First-principles data

c-diindium trioxide, La-for-In substitution, C2-symmetric In site, charge +2, no free-carrier scattering by r2SCAN + T-matrix and Boltzmann transport (remark: this method missed its lab check on dopants that give free carriers; the defect's scattering is probably a little low; rough, as an atom is too loosely held to be harmonic) => n_defect for a 10% reduction in κL at 300 K 6.8e+18 per cm³, n_defect for a 50% reduction in κL at 300 K 1.3e+20 per cm³
reaction Cu(Cp)* + H* → Cu* + CpH* on Al/Cu-terminated η2-CuAl(001) (axes b < c < a) by harmonic transition-state theory on optB88-vdW//rev-vdW-DF2 (remark: the same calculation in rev-vdW-DF2 missed its lab check on barriers; the saddle is only one stage's, and another may be higher; DFT didn't follow the whole path) => base-10 logarithm of the per-site forward rate constant in s⁻¹ at 200 °C and unit coverages -1.9, base-10 logarithm of the per-site forward rate constant in s⁻¹ at 300 °C and unit coverages 0.3, base-10 logarithm of the per-site forward rate constant in s⁻¹ at 400 °C and unit coverages 1.9, log10 of the reverse reaction rate per site in s⁻¹ at unit coverages and 300 °C 1.1
amorphous In-Ga-Zn-O (In:Ga:Zn = 2:1:3), In atom (bonded to 6 O at 2.09 to 2.24 Å), defect-free, quenched sample 4 by LAK on r2SCAN geometries (remark: such values missed their lab check, which had only other elements; a learned potential made the glass) => ¹¹⁵In C_Q -150 MHz
amorphous In-Ga-Zn-O (In:Ga:Zn = 1:4:1), O atom (bonded to 3 Ga; 3.40 Å from the defect) at an O vacancy holding one H (charge -1; as H on metal; the missing O was bonded to 3 Ga and 1 Zn; nearest metals Ga at 1.5 Å, Ga at 1.8 Å, Zn at 2.2 Å, Ga at 2.4 Å and Zn at 3.4 Å) by LAK on r2SCAN geometries (remark: such values missed their lab check; a learned potential made the glass; it may ionize in a larger cell; metals trap two of the electrons, and in HSE06 such forms are almost never as stable as charge +1) => nuclear quadrupole coupling constant C_Q of ¹⁷O 4.69 MHz
m-zirconium(IV) oxide, Nb-for-Zr substitution next to a N-for-O substitution, charge -1, spin 1/2, on the O site with 4 Zr at a mean 2.21 Å, about C1 symmetry, nucleus: Zr with 7 O at 2.05 to 2.28 Å, 3.43 Å from the atom with the most spin by DD-PBE0 on HSE06 geometries => atomic spin population (Voronoi partitioning) 0.006 electrons
gas-phase protolysis Mo((CH3)3CN)2Cl2 + CH3OH → Mo((CH3)3CN)2(CH3O)Cl + HCl by ωB97M-V//ωB97X-D3(BJ) (remark: this method missed its lab check on transition metals' reaction enthalpies) => molar reaction enthalpy ΔrH at T = 298 K 31.7 kJ mol⁻¹, ΔrG(100 °C, 1 bar) 37.1 kJ mol⁻¹, ΔrG(200 °C, 1 bar) 39.0 kJ mol⁻¹, ΔrG(300 °C, 1 bar) 40.9 kJ mol⁻¹, ΔrG(400 °C, 1 bar) 42.7 kJ mol⁻¹
tungsten incorporated on the aluminum sublattice at the Σ5 (210) symmetric tilt grain boundary about [001] in CsCl-type RuAl, 0.84 solute atoms per nm² by PBEsol + Landauer transport (remark: the same calculation in r2SCAN missed its lab check on pure metals' clean boundaries; the solute hardly binds there; the solute's site lies off the boundary plane; may not be converged) => ΔRA relative to the clean boundary 0.14 fΩ m², resistance-area product 1.84 fΩ m², mean probability of electron backscattering at the interface 71.1 %, G/A (Landauer) 0.3865 ×10¹⁵ S/m²
zinc blende gallium monophosphide, Pt-for-Ga substitution, net spin 1 μB at charge 0 and 0 μB at charge -1 by HSE06 (remark: the spin is unsure; a lower electronic state was found; from an extrapolated curve; such barriers missed their lab check, and real ones can be far lower) => classical barrier for hole capture at charge state -1 (configuration-coordinate diagram) 0.52 eV
a shorted capacitor of wurtzite Al0.67Sc0.33N (0001) between Mo(110) electrodes, 8 cation planes thick, ordered alloy with zigzag chains of the rarer cation, bcc Mo strained to fit the film, abrupt single-domain model, with Ta in place of the metal of the electrode's first plane at its top interface, polarized away from the top interface by LDA on r2SCAN+rVV10 geometries (remark: not checked against measurements) => shift in the top-interface electron SBH from the unmodified interface's -0.26 eV
(001)Si/SiO₂ structure (model no. 3), Si atom (bonded to 1 H at 1.49 Å and 3 Si at 2.27 to 2.36 Å; bonded to the added H; 2.0 Å into the Si from the interface) at a Si vacancy with added H (charge +1; 3.1 Å into the Si from the interface) in a stack by r2SCAN ΔSCF on HSE06 geometries (remark: atoms' shifts narrowly missed their lab check; one small model of the interface; atoms move off their sites; the frozen core made Si's shifts 12% too large in test molecules) => Si 2p binding energy shift with respect to the average in the interior of defect-free silicon 0.09 eV
titanium disilicide in Fddd, randomly distributed substitutional Zr on Ti sites, 11.9 per 100 lattice sites, or 36% of the Ti sites, atoms at rest, averaged over directions by r2SCAN + Kubo-Greenwood on PBEsol geometries (remark: the extrapolation to zero broadening is over 20% unsure; may be somewhat high, as the method gives the perfect crystal a resistivity too) => electrical resistivity in the T → 0 limit 4.4 uOhm cm, ratio of residual resistivity ρ0 to defect content 0.37 μΩ cm per % of sites
Si₀.₅Ge₀.₅ grown pseudomorphically on Si(001), Si atom (bonded to 3 Si at 2.35 to 2.42 Å; 3.5 Å from the defect's centre; 3.4 Å into the Si from the interface) at a Si vacancy (charge -2; 3.4 Å into the Si from the interface) in a stack by r2SCAN ΔSCF on HSE06 geometries (remark: atoms' shifts narrowly missed their lab check; one small model of the interface; the frozen core made Si's shifts 12% too large in test molecules) => change in the same atom's Si 2p binding energy on introducing the defect -0.88 eV
a Se vacancy near the interface of amorphous Al2O3 on monolayer WSe2, 1.5 Å into the monolayer WSe2 from interface 2, at a site bonded to 3 W by HSE06+D3(BJ) (remark: one site in one model; not converged with the cell's size; this method missed its lab check) => vertical -1→-2 CTL above the VBM of 1L WSe₂ 1.98 eV, structural relaxation energy after vertical charging, q = -1 to q = -2 0.25 eV, vertical -2→-1 CTL above the VBM of 1L WSe₂ 1.49 eV, structural relaxation energy after vertical charging, q = -2 to q = -1 0.24 eV, offset ΔQ of the potential energy minima in the configuration coordinate diagram, -1/-2 4.1 amu^½ Å
Si–N bond cleavage in the silicon nitride cluster model Si(OH)F₂-NHSiH₃ by HF with H₃PO₄ in aqueous solution, 3 further explicit waters, etchant at 1 mol/L, its parts already together, associative path by ωB97M-V/SMD//B3LYP-D4 (remark: this method missed its lab check) => electronic energy of the entrance-channel complex relative to the separated-reactant asymptote -34.0 kJ mol⁻¹, electronic energy of TS1 (Si–F bond formation) relative to the isolated reactants -20.8 kJ mol⁻¹, electronic energy of intermediate 1 (adduct) referenced to the infinitely separated reactants -55.6 kJ mol⁻¹, relative electronic energy of TS2 (H transfer, separated reactants as zero) -53.5 kJ mol⁻¹, INT2 (adduct) electronic energy relative to infinitely separated reactants -95.0 kJ mol⁻¹, ΔE_elec of the product complex vs. separated reactants -122.3 kJ mol⁻¹
the reactant complex of the gas-phase ligand exchange Rh(C2H4)2(acac) + AlCl3 → Rh(C2H4)2Cl + Al(acac)Cl2, singlet; acac: acetylacetonate by ωB97X-D3(BJ) => d(Al–O) for the bond formed by the reaction 1.82 Å, Mayer bond order of the new Al–O bond made by the reaction 0.65
clean Ru(0001), band of the symmetric C-H stretch of CH2 bonded to C and Zn (one mode per cell) at the reacting site before the step ZnEt* → Zn* + Et* (earlier: ZnEt2 dissociates at its bond to Et), 1.0 nm² cell by PBEsol => mean bond distance of the stretching bonds 1.105 Å
aluminium arsenide in F4̄3m, Al recoil, bonded to 4 As, 144-atom cell at 0 K, kicked about 3° off [110], 38° from pointing at a bonded neighbour, on a line that passes 0.2 Å from the Al atom 4.0 Å ahead, one trajectory after a recoil of 11.9 eV by PBEsol on r2SCAN geometries (remark: not checked against measurements) => total formation energy of the relaxed residual defects 4.61 eV
Cs adatom on suspended single-layer 1H-MoS₂ with a single Nb_Mo substitution by r2SCAN+rVV10 (remark: not checked against measurements) => cross-layer diffusion barrier starting at the landing site 15.60 eV
copper in Fm3̄m, (100) cleavage through a layer of substitutional Mn on Cu sites, 3.92 Mn per nm² or 1 per 4 primitive cells of the plane, neutral cell, cut between atomic planes 1.79 Å apart by r2SCAN => largest magnetic moment on any atom after rigid separation by 0.25 Å 3.90 μ_B, largest magnetic moment on any atom after rigid separation by 0.45 Å 3.95 μ_B, largest magnetic moment on any atom after rigid separation by 0.58 Å 3.98 μ_B, largest magnetic moment on any atom after rigid separation by 0.65 Å 3.99 μ_B, largest magnetic moment on any atom after rigid separation by 0.9 Å 4.02 μ_B, largest magnetic moment on any atom after rigid separation by 1.4 Å 4.05 μ_B
tantalum(IV) carbide in Fm3̄m, freestanding 0.67-nm-thick (100)-oriented thin film, 3 atomic layers by r2SCAN (remark: not checked against measurements) => energy per atom relative to the bulk crystal at 0 K 0.339 eV atom⁻¹, effective surface energy γ_eff at 0 K (excess energy per nominal area) 1.63 J m⁻²
tin-doped InSb (F-43m) with a dopant concentration of 4.5×10²⁰ atoms/cm³ (3.12% of the antimony replaced), periodic array of neutral dopants, at the undoped r2SCAN+rVV10 lattice by r2SCAN (remark: not checked against measurements) => change in the Fermi level's distance below the VBM on including SOC (rigid bands of the undoped host holding as many holes) 0.161 eV
(2×1)-reconstructed Ge(100) surface with each dimer atom capped by a single H, etch step (*Ge)2(*GeH)GeH + Br(g) → (*Ge)2(*GeH)Ge• + HBr(g) (Br• taking H), 1.28 nm² cell by r2SCAN+rVV10 (remark: not checked against measurements; the path is probably at a poor site) => desorption energy of the gas-phase product 0.28 eV
InF3(01-12), reaction In(SCH3)* + 2 F* → In vacancy + InF2(SCH3)(g) at a top In atom (originally bonded to 6 F), 1.17 nm² cell by RPBE//r2SCAN+rVV10 (remark: not checked against measurements) => energy cost of releasing the etch product from the surface into the gas phase 2.94 eV
Pca21 Y:HfO₂ (6.25% Y on the cation sublattice, 1.56% compensating V_O on the O sublattice, dopants filling adjacent (001) cation planes in sequence), stress-free, Hf30Y2O63 cell by HSE06 on r2SCAN+rVV10 geometries (remark: not checked against measurements) => calculated energy gap (counting any defect levels) 4.82 eV